Pb7SnS8 [#123] was studied in PET-OMat-S (machine-learned potential), where its shear modulus (Hill average) equals 26.29 GPa, its Young's modulus (Hill average) equals 67.24 GPa, its elastic constant C11 equals 123.2 GPa, its elastic constant C12 equals 14.52 GPa, its elastic constant C13 equals 14.41 GPa and its elastic constant C33 equals 123.6 GPa.
Within PET-OMat-S (machine-learned potential), PdNiGeSi [#31] is found to have a shear modulus (Hill average) of 49.10 GPa, a Young's modulus (Hill average) of 131.4 GPa, a Poisson's ratio (Hill average) of 0.338, a longitudinal speed of sound in a polycrystal of 5.125 km/s, a transverse speed of sound in a polycrystal of 2.534 km/s and an elastic Debye temperature of 347.8 K.
LaScS2 [#123] was studied in MACE-MPA-0 (machine-learned potential), where its shear modulus (Hill average) equals 40.47 GPa, its Young's modulus (Hill average) equals 104.2 GPa, its elastic constant C11 equals 133.5 GPa, its elastic constant C12 equals 82.68 GPa, its elastic constant C13 equals 27.93 GPa and its elastic constant C33 equals 192.1 GPa.
In3Ga2P2As3 [R3m] was studied in MACE-MPA-0 (machine-learned potential), where its shear modulus (Hill average) equals 25.60 GPa, its Young's modulus (Hill average) equals 67.07 GPa, its elastic constant C11 equals 98.99 GPa, its elastic constant C12 equals 41.92 GPa, its elastic constant C13 equals 34.05 GPa and its elastic constant C33 equals 112.4 GPa.